r2SCAN run on monteponite (cadmium oxide), (001) surface plane, 7.1-Å-thick slab finished: surface energy = 0.77 J/m²; vs measured: CdO (Fm-3m): mean surface energy 0.5 J/m² (rough surface enthalpy from heat of dissolution of powder, heat of solution calorimetry)
PBEsol+DMFT run on CoNi (space group C2/m), (001) surface, 15.1 Å film finished: largest lasting moment of a d shell in the paramagnet = 1.375 μB, largest instantaneous moment of a d shell = 1.790 μB, mass enhancement of the quasiparticles = 2.724
HSE06+D3(BJ) run on ordered VW0.5Mo0.5S4 (space group P-6m2, hexagonal) finished: density of states within about 0.4 eV of the Fermi level = 0.057 states/eV per atom, spin polarisation near the Fermi level = -0.99 %, largest spin moment on one atom = 1.082 μB
PBEsol run on EuBrI (space group Pnma, orthorhombic), point defect I_i^{0}, relative to the pure elements, supercell of 24 atoms (remark: doubtful: the cell, or its vacuum, may be too small for this result) finished: formation energy = 1.43 eV
PBEsol run on Al3CuCoRh (space group C2, monoclinic), point defect Au_Rh, 1/4 substitution finished: density of states within about 0.4 eV of the Fermi level = 0.437 states/eV per atom
rMS-RPBEl run on PtCaSi (space group P213, cubic) (remark: doubtful: it includes the strain energy of another functional's geometry) finished: formation energy = -0.92 eV per atom
SevenNet-l3i5 (machine-learned potential) run on Ti3Fe8Al (space group R3m), neutral Ti vacancy (next to 12 Fe and 4 Ti), 36-atom cell, from the pure elements finished: formation energy = 3.16 eV
PET-OMAD-S (machine-learned potential) run on ordered Sn0.6Si0.1Ge0.3 (space group Imm2, orthorhombic) finished: volume = 29.1 Å³ per atom
mTASK run on ordered Cs0.75Na0.25Te (space group Immm, orthorhombic) finished: theoretical band gap = 1.28 eV
HISS run on CrLi2NaO4 (space group I-42m, tetragonal), (100) surface plane, 5.0-Å-thick slab (remark: doubtful: this k-mesh is coarse for a metal) finished: electron affinity = 3.13 eV
r2SCAN+D3(BJ)-ATM run on ilmenite-type zinc metatitanate, point defect Ag_Zn, 1/8 substitution finished: net spin moment of the cell = 1 μB, largest spin moment on one atom = 0.449 μB
r2SCAN+D3(BJ) run on PdSe6Cl2 (space group P21/c, monoclinic), point defect Te_Cl, 25% Te substitution finished: lattice constant a = 4.186 Å, lattice constant b = 8.511 Å, lattice constant c = 13.65 Å, mean distance from the doped site to its nearest neighbour = 2.567 Å, change in volume per atom = -1.612 %
SOGGA run on Al4Ni (space group I4/mmm, tetragonal) finished: formation energy = -0.26 eV per atom
MS1 run on ordered Zr0.25Ti0.75N (space group I4/mmm, tetragonal), point defect O_N (next to 4 Ti and 2 Zr), 1/16 substitution finished: density of states within about 0.4 eV of the Fermi level = 0.424 states/eV per atom
PBEsol run on Li2AuSn2 (space group I41/amd), (001) surface, 14.7 Å film finished: density of states within about 0.2 eV of the Fermi level = 0.418 states/eV per atom
rev-vdW-DF2 run on Zr2TiS3Se3 (space group R3) finished: formation energy = -1.45 eV per atom